Calculated properties

Within hybrid DFT (HSE06), the Ca–vacancy pair moving on the Zn sublattice in zinc-blende ZnS (space group F-43m) (-2 charge state) (remark: The r2SCAN search in 216 sites also met a path whose top is at only about 1.3 eV) is found to have an energy barrier for three-dimensional migration of 1.60 eV.